Crystal, Symmetry, Case, Theory, Remark, Result
"GaN(0001), with OH on three in four of the top Ga atoms and H2O on the rest", -, "butanethiol adsorbed, 1.05 nm² cell", transition-state theory on optB88-vdW//r2SCAN+rVV10, not checked against measurements; the polar slab has an unscreened field; the slab has a lower form, "molecular desorption activation energy from the local Arrhenius slope at 250 °C 0.64 eV; log10[k_des,mol (s⁻¹)] at 150 °C 9.7; log10[k_des,mol (s⁻¹)] at 250 °C 11.2; log10[k_des,mol (s⁻¹)] at 350 °C 12.2; log10[k_des,mol (s⁻¹)] at 450 °C 12.8"
(0001)-oriented β-Si3N4 with 6.0 NH2 and 6.0 NH surface species per nm², -, "band of the C-C stretch of CH3 bonded to C (mixed with the rock of CH3 bonded to C; one mode per cell) at the reacting site after the step N-H* + Hf(NEtMe)4 → N-Hf(NEtMe)3* + HNEtMe, 1.5 nm² cell", DFT (PBEsol), not checked against measurements; the product may have lower forms, IR intensity per cell with the field normal to the surface 0.4 km/mol
gas-phase silylation Rh(acac)(cod) + SiH4 → Rh(SiH3)(cod) + Hacac, -, "Hacac: acetylacetone (enol), acac: acetylacetonate, cod: 1,5-cyclooctadiene", r2SCAN-D4//ωB97X-D3(BJ), not checked against measurements, enthalpy change of the reaction at 298 K 148.0 kJ mol⁻¹
Co(acac)2 adsorbed on Si-terminated CoSi2(111) precovered with 4.0 Si per nm², -, "1.49 nm² cell, acac: acetylacetonate", r2SCAN+rVV10//rev-vdW-DF2, "the same calculation in rev-vdW-DF2 missed its lab check on clean surfaces; may be bound too weakly, as this method favours another spin; it binds differently on the clean surface", "E_ads − E_ads(clean surface), positive if weaker -0.10 eV"
H3PO4 attack on an InCl2(H2O)-NH2 cluster representing InN with In–N bond rupture in aqueous medium, -, "3 further explicit waters, etchant at 1 mol/L, a path on which the metal first binds the new group", ωB97M-V/SMD//B3LYP-D4, "this method missed its lab check; the change with temperature is unreliable; the metal has fewer neighbors than in many solids, so may react far more easily than its film; the metal may hold too few waters; ωB97M-V's barriers on metals are below measured ones", Δ‡G at 80 °C (greatest increase from the reactants or any preceding local minimum) 68.7 kJ mol⁻¹; log10 of the pseudo-first-order Eyring rate constant per bond in s⁻¹ at 80 °C and 1 mol/L etchant 2.7; Δ‡G at 160 °C (greatest increase from the reactants or any preceding local minimum) 69.7 kJ mol⁻¹; log10 of the pseudo-first-order Eyring rate constant per bond in s⁻¹ at 160 °C and 1 mol/L etchant 4.6
α-cristobalite SiO2(101) surface with 4.9 single silanols/nm², -, "etch step (*O)3Si(SH) + HF(g) + H2O(g) → (*O)2SiF(SH) + *OH + H2O(g) (HF breaking the Si-O back bond, with H2O as the proton's relay), 1.63 nm² cell", r2SCAN+rVV10, this method missed its lab check on barriers; a better way to the gas may need less, overall activation barrier including desorption (largest uphill energy difference from any state to a later one) 1.82 eV
gas-phase electron-impact dissociative ionization CoCl2(OH2) + e⁻ → H2O⁺ + CoCl2 + 2e⁻, -, -, CCSD(T)//ωB97X-D3(BJ), not checked against measurements, reaction threshold energy from thermochemistry at 0 K 13.26 eV
titanium disilicide (TiSi2), Fddd, "free-standing 1.7 nm thick (001) film, with a the shortest axis and c the longest, 8 atomic layers, with 5.1 F atoms/nm² adsorbed in an ordered layer on the top face, 300 K, current along [1-10]", PBEsol on rescaled r2SCAN geometries, not checked against measurements, conductance per unit width in the ballistic limit 9.10 G₀/nm; specific ballistic conductance G_b/A 0.415 ×10¹⁵ S/m²; specific ballistic conductance (G/A) divided by its bulk value 0.665; electrical conductivity normalized to the bulk value for the same constant relaxation time 0.464; ballistic conductance relative to the clean film along the same crystal direction 0.889
a bilayer of α-In2Se3-type Ga2Se3 (fourfold side up) on α-In2Se3-type Ga2Se3 (fourfold side down) midway between AbBcA BaCcB and AbBcA CbAaC stacking, -, "sites lettered from the bottom, anions in capitals", optB86b-vdW, not checked against measurements; sensitive to the choice of valence shells, relative stacking energy (AbBcA BaCcB set to zero) 18.26 meV per unit cell; interlayer gap Δz between the interfacial atomic planes 3.231 Å
gas-phase reaction MoOF4 + Si(OH)(CH3)(OSiH3)2 → MoO(OSi(CH3)(OSiH3)2)F3 + HF, -, second reactant: a molecular model of a silanol beside a methyl; surface modeled: a low-k organosilicate, transition-state theory with Eckart tunneling on PBE0-D3(BJ)//ωB97X-D3(BJ) (ωB97X-V for some structures), not checked against measurements, log10 of the high-pressure-limit rate constant (cm³ molecule⁻¹ s⁻¹) at 100 °C -16.2; log10 of the high-pressure-limit rate constant (cm³ molecule⁻¹ s⁻¹) at 200 °C -16.2; log10 of the high-pressure-limit rate constant (cm³ molecule⁻¹ s⁻¹) at 300 °C -16.2; log10 of the high-pressure-limit rate constant (cm³ molecule⁻¹ s⁻¹) at 400 °C -16.1
"substrate-free Hf0.5Zr0.5O2 film 8 cation layers thick, cut parallel to the (110) plane of the monoclinic P21/c crystal", -, "Hf and Zr in alternate planes, with 1 H2O taken up on each face per 38 Å² cell", r2SCAN+rVV10, not checked against measurements; sensitive to the arrangement of H, cation layer 7–8 spacing (numbering from the higher-E_vac side) 1.347 Å
WBr2(a) + H(a) → WBr(a) + HBr(a) on tetragonal WSi2(112) (Si-terminated), -, -, r2SCAN+rVV10//rev-vdW-DF2, "the same calculation in rev-vdW-DF2 missed its lab check; only an estimate, as no saddle converged", E_act vs. separately adsorbed reactants 1.87 eV